First-principles data

DFT (r2SCAN) gives the (11-20) surface of Ta2TiSiC4 (P3m1) (8.2 Å film) a surface formation energy of 2.07 J/m².